Simulation summary

* SnHfS4, isolated sheet: DFT-PBE electron affinity 6.2 eV
* GeSi5N8 [Pm], -1% biaxial strain in the (001) plane: MACE-MPA-0+D3(BJ) (machine-learned potential) energy relative to the unstrained cell 3.039 meV/atom, mean in-plane stress, positive in tension -4.604 GPa
* ordered Sc0.25Al0.75N [P3m1]: DFT-PBEsol hole mass (harmonic mean over directions) 1.334 m_e
* LaLuAl2O6 [Pm]: DFT-PBE hole mass (harmonic mean over directions) 1.725 m_e
* IrWO5 [Amm2], +0.8% biaxial strain in the (001) plane: DFT (r2SCAN) volume 13 Å³/atom
* Rb3NbSe4 [I-42m]: DFT-PBE density 2.945 g/cm³, mean distance to the nearest neighbour 2.796 Å, lattice constant a 7.381 Å, lattice constant c 13.77 Å, mean distance from the Nb site to its 4 nearest neighbours 2.417 Å
* GeSSe, sheet, +3% biaxial strain in its plane: hybrid DFT (HSE06) theoretical smallest direct gap 1.434 eV
* TiWZn6 [P4/mmm]: PET-OMat-S (machine-learned potential) shear modulus (Hill average) 67.77 GPa, Young's modulus (Hill average) 170.1 GPa, elastic constant C11 176.6 GPa, elastic constant C12 87.18 GPa, elastic constant C13 84.88 GPa, elastic constant C33 175.2 GPa